Computed values

crystal & system & functional & remark & change from the bulk in the spacing between cation layers 13 and 14 (counted from the polarization's positive face) [%] & change from the bulk in the spacing between cation layers 14 and 15 (counted from the polarization's positive face) [%] & change from the bulk in the spacing between cation layers 15 and 16 (counted from the polarization's positive face) [%] \\
\hline
substrate-free ZrO2 film with a thickness of 16 cation layers, cut parallel to the (101) plane of the polar Pca21 crystal & polar axis along c, clean surfaces, labeled by the as-cut polarization & r²SCAN+rVV10 & this method missed its lab check; the film left that phase as it relaxed, and what it became depends on the search & -3.9 & 12.2 & -18.1 \\